cyclo-CCH2CHCHCCH2CHCH adsorbed on Rh(100) | optB88-vdW//rev-vdW-DF2 (remark: the same calculation in rev-vdW-DF2 missed its lab check) | formation energy relative to CH4(g) and H2(g): 6.68 eV
near-interface H_i at the GaN(1-100)/SiO2 interface, 1.9 Å into the amorphous SiO2 from interface 2, bonded to 1 O at charge +1, bonded to 1 Si at charge -1, Fermi level at the VBM of GaN, against H2 molecules | r²SCAN (remark: one site in one model; its depth differs with its charge; not checked against measurements) | E^f (q = -1): 3.10 eV
Si monovacancy near the interface between Al2O3 and Si(001), 1.8 Å into the Si from interface 2, the lower (001) face of Si against Al2O3, at a site bonded to 4 Si, Fermi level at the VBM of Si, against Si | HSE06 (remark: one site in one model; includes a wider rearrangement of the stack; not checked against measurements) | E^f (q = +1): 2.55 eV
Al vacancy near the pseudomorphic Al0.25Ga0.75N/GaN(0001) interface, 6.1 Å into the Al0.25Ga0.75N from interface 2, the N face, (000-1), of GaN against Al0.25Ga0.75N, at a site bonded to 4 N, Fermi level at the VBM of GaN, against fcc Al | r²SCAN (remark: one site in one model; not checked against measurements) | E^f (q = 0): 9.37 eV | E^f (q = -1): 10.27 eV | E^f (q = -2): 11.57 eV | E^f (q = -3): 13.17 eV
interstitial H near the interface of SiO2 on Si(001) (model 2), 1.2 Å into the Si from interface 1, bonded to 2 Si at charge +1, bonded to 1 O at charge -1, Fermi level at the VBM of Si, against H2 molecules | r²SCAN (remark: one site in one model; the H stays a proton, with its electrons on the stack's own atoms; not checked against measurements) | E^f (q = -1): 1.38 eV
OOH on EtCp-precovered Mo(110) (2.3 EtCp/nm²), 1.75 nm² surface supercell | rev-vdW-DF2 (remark: this method missed its lab check on clean surfaces; includes a transfer of charge that depends on the cell, and is probably overstated; an adsorbed state may be short-lived; only a state on top of the layer, and a chemisorbed one may have been missed) | formation energy relative to H2O(g) and H2(g): 4.32 eV
cyclo[CH(SiH)CHCHCHCH](ads) on Ti5Si3(0001), Si/Ti-terminated | optB88-vdW//rev-vdW-DF2 (remark: the same calculation in rev-vdW-DF2 missed its lab check; the program warned about an electronic state; some starts fell apart, so it may be short-lived) | formation energy referenced to gas-phase SiH4, CH4 and H2: 4.15 eV
atomic H adsorbed on Ir(111) precovered with 1.2 (Cp) per nm², 1.61 nm² cell | r2SCAN+rVV10//rev-vdW-DF2 (remark: the same calculation in rev-vdW-DF2 missed its lab check on clean surfaces) | formation energy E_f with respect to gaseous H2: -0.58 eV
AlH(CH3) adsorbate on the Al/Ir-terminated IrAl(110) slab with a pre-existing Ir adlayer of 15.6 atoms nm⁻², 1.02 nm² surface supercell | RPBE//rev-vdW-DF2 (remark: the same calculation in rev-vdW-DF2 missed its lab check on clean surfaces; a bond is so stretched that an adsorbate may be little more than its pieces; an adsorbed state may be short-lived) | formation energy with respect to solid Al and gas-phase CH4: -1.81 eV | weakening of adsorption relative to the clean surface (positive if weaker): -0.37 eV
SiH3 adsorbed on Si-terminated IrSi(011) (axes b < a < c) precovered with 2.5 CH2CHCH2 per nm², 1.57 nm² surface supercell | RPBE//rev-vdW-DF2 (remark: the same calculation in rev-vdW-DF2 missed its lab check on clean surfaces) | formation energy relative to SiH4(g) and H2(g): -0.76 eV
Al vacancy near the interface of Si3N4 on polar Al0.25Ga0.75N surfaces, 3.9 Å into the Al0.25Ga0.75N from interface 2, the N face, (000-1), of Al0.25Ga0.75N against Si3N4, at a site bonded to 4 N, Fermi level at the VBM of Al0.25Ga0.75N, against fcc Al | HISS (remark: one site in one model; a nearby site is lower; a lower state of another sort isn't counted; a hybrid's energy for a metal is a doubtful reference; not checked against measurements) | E^f (q = -2): 14.23 eV
near-interface H_i at the GaN(0001)/HfO2 interface, 1.2 Å into the GaN from interface 1, the Ga face, (0001), of GaN against HfO2, bonded to 1 N at charge +1, bonded to 1 Ga + 1 Hf at charge -1, Fermi level at the VBM of GaN, against H2 molecules | HISS (remark: one site in one model; includes a wider rearrangement of the stack; the H stays a proton, with its electrons on the stack's own atoms; not checked against measurements) | E^f (q = 0): 1.65 eV